Q: What does r2SCAN give for Ca₂AgO₆As in Cmc2₁?
A: The 2p-projected electron count per O site in the occupied bands is 5.1 and the centre of gravity of the occupied O 2p states with respect to the top of the valence band is -2.05 eV.

Q: What does r2SCAN give for Hf3Zr2Si4 in P21/c?
A: The 5d-projected electron count per Hf site in the occupied bands is 3.3, the centroid of the occupied Hf 5d PDOS (E_F = 0) is -2.20 eV, the 4d-projected electron count per Zr site in the occupied bands is 3.1, the centroid of the occupied Zr 4d PDOS (E_F = 0) is -1.92 eV, the 3p-projected electron count per Si site in the occupied bands is 2.9 and the centroid of the occupied Si 3p PDOS (E_F = 0) is -3.10 eV.